Computed values

When the gas-phase bond fission of HOF yielding OH + F is calculated with PBE0-D3(BJ)//ωB97X-D3(BJ) (remark: not checked against measurements), the bond dissociation energy at 0 K is 1.94 eV.

When the gas-phase atomization of MnF to Mn + F is calculated with PBE0-D3(BJ)//ωB97X-D3(BJ) (remark: not checked against measurements), the bond dissociation energy at 0 K is 4.74 eV.

When the gas-phase dissociation [InCl3]2 → InCl3 + InCl3 is calculated with r2SCAN-D4//ωB97X-D3(BJ) (remark: not checked against measurements), the bond dissociation energy at 0 K is 1.32 eV.

We ran CCSD(T)//ωB97X-D3(BJ) on the gas-phase dissociation GeHMeCl → GeHMe + Cl (remark: not checked against measurements) and found that its bond dissociation energy at 0 K is 3.05 eV.

When the gas-phase bond fission of InHF2 yielding InHF + F is calculated with B2GP-PLYP-D3(BJ)//ωB97X-D3(BJ) (remark: not checked against measurements), the bond dissociation energy at 0 K is 4.72 eV.

We ran PBE0-D3(BJ)//ωB97X-D3(BJ) on the gas-phase dissociation CoCl2(OH2) → CoCl(OH2) + Cl (remark: not checked against measurements) and found that its bond dissociation energy at 0 K is 3.84 eV.

We ran CCSD(T)//ωB97X-D3(BJ) on the gas-phase dissociation AlH3(thf) → AlH2(thf) + H (thf: tetrahydrofuran) (remark: not checked against measurements) and found that its bond dissociation energy at 0 K is 3.72 eV.

We ran r2SCAN-D4//ωB97X-D3(BJ) on the gas-phase dissociation RuMeF → RuMe + F (remark: not checked against measurements) and found that its bond dissociation energy at 0 K is 4.70 eV.

We ran ωB97M-V//ωB97X-D3(BJ) on the gas-phase bond fission of CF3CF2CH3 yielding CH3CFCF3 + F (parent molecule: 1,1,1,2,2-pentafluoropropane) (remark: not checked against measurements) and found that its bond dissociation energy at 0 K is 5.10 eV.

We ran B2GP-PLYP-D3(BJ)//ωB97X-D3(BJ) on the gas-phase dissociation ZrClI → ZrCl + I (remark: not checked against measurements; a ground state's spin is unsure) and found that its bond dissociation energy at 0 K is 4.09 eV.

When the gas-phase dissociation nacnac → CH3NC(CH3)CHCCH3 + NMe (parent molecule: the neutral radical of the N,N'-dimethyl-2,4-pentanediiminato ligand) is calculated with PBE0-D3(BJ)//ωB97X-D3(BJ) (remark: not checked against measurements), the bond dissociation energy at 0 K is 4.09 eV.

We ran ωB97M-V//ωB97X-D3(BJ) on cleavage of the La(OH)–OH bond in gas-phase La(OH)2 (remark: not checked against measurements) and found that its bond dissociation energy at 0 K is 5.12 eV.

We ran B2GP-PLYP-D3(BJ)//ωB97X-D3(BJ) on the gas-phase dissociation ZnEt(tBu) → ZnEt + tBu (remark: not checked against measurements) and found that its bond dissociation energy at 0 K is 2.46 eV.

We ran ωB97M-V//ωB97X-D3(BJ) on cleavage of the MoF2–NH2 bond in gas-phase MoF2(NH2) (remark: not checked against measurements) and found that its bond dissociation energy at 0 K is 3.75 eV.

We ran ωB97M-V//ωB97X-D3(BJ) on cleavage of the Ni(CO)2–N2 bond in gas-phase Ni(CO)2(N2) (remark: not checked against measurements) and found that its bond dissociation energy at 0 K is 0.51 eV.

We ran r2SCAN-D4//ωB97X-D3(BJ) on the gas-phase bond fission of WHF3 yielding WF3 + H (remark: not checked against measurements; a ground state's spin is unsure) and found that its bond dissociation energy at 0 K is 2.86 eV.

We ran CCSD(T)//ωB97X-D3(BJ) on the gas-phase dissociation SiH(OEt) → Si(OEt) + H (remark: not checked against measurements) and found that its bond dissociation energy at 0 K is 3.18 eV.

We ran CCSD(T)//ωB97X-D3(BJ) on the gas-phase dissociation tBuCHO → (CH3)2CCHO + CH3 (parent molecule: 2,2-dimethylpropanal) (remark: not checked against measurements) and found that its bond dissociation energy at 0 K is 3.25 eV.

We ran PBE0-D3(BJ)//ωB97X-D3(BJ) on the gas-phase dissociation TiCl3(OiPr) → TiCl2(OiPr) + Cl (remark: not checked against measurements) and found that its bond dissociation energy at 0 K is 3.97 eV.

When the gas-phase dissociation YH(NHMe)2 → Y(NHMe)2 + H is calculated with ωB97M-V//ωB97X-D3(BJ) (remark: not checked against measurements), the bond dissociation energy at 0 K is 3.14 eV.

When the gas-phase dissociation GeF4(PMe3) → GeF4 + PMe3 is calculated with PBE0-D3(BJ)//ωB97X-D3(BJ) (remark: not checked against measurements), the bond dissociation energy at 0 K is 0.95 eV.

We ran CCSD(T)//ωB97X-D3(BJ) on the gas-phase dissociation SeMe(iPr) → Se(iPr) + CH3 (remark: not checked against measurements) and found that its bond dissociation energy at 0 K is 2.64 eV.

We ran PBE0-D3(BJ)//ωB97X-D3(BJ) on the gas-phase dissociation SnMe4 → SnMe3 + CH3 (remark: not checked against measurements) and found that its bond dissociation energy at 0 K is 2.90 eV.

We ran B2GP-PLYP-D3(BJ)//ωB97X-D3(BJ) on the gas-phase bond fission of WH2Cl4 yielding WH2Cl3 + Cl (remark: not checked against measurements; a structure keeps a stray imaginary mode) and found that its bond dissociation energy at 0 K is 2.81 eV.